First-principles data

RPBE//r2SCAN+rVV10 run on initially bare GaN(10-10), after adsorbing 4.1 Cl per nm², removal of one surface atom as GaCl3(g), 0.99 nm² cell (remark: not checked against measurements; an upper bound) finished: lowest-energy removal cost among the sites examined, any ligands taken off the surface = 3.85 eV
r2SCAN+rVV10 run on N-adsorbed Ru(10-10) (θ = 1.1 N/nm², initially adsorbate-free surface), removal of one surface atom as Ru(g), 0.92 nm² cell (remark: not checked against measurements; an upper bound; its electronic state is in doubt; r2SCAN+rVV10's magnetism here may be an artefact) finished: lowest-energy removal cost among the sites examined, any ligands taken off the surface = 8.18 eV
rev-vdW-DF2//r2SCAN+rVV10 run on H-saturated 4H-SiC(000-1) (one H on each topmost C) after 24.4 O/nm² of adsorption, removal of one surface atom as SiO(g), 0.98 nm² cell (remark: not checked against measurements; a rebuilt layer, which a real surface needn't reach; an upper bound; on the hexagonally stacked one of this polytype's two terraces) finished: lowest-energy removal cost among the sites examined, any ligands taken off the surface = 7.45 eV
r2SCAN+rVV10 run on hydroxylated MgO(111), with 13.1 bridging OH per nm², after replacing 13.1 OH per nm² by F, removal of one surface atom as MgF2(g), 0.92 nm² cell (remark: not checked against measurements; an upper bound) finished: lowest-energy removal cost among the sites examined, any ligands taken off the surface = 7.11 eV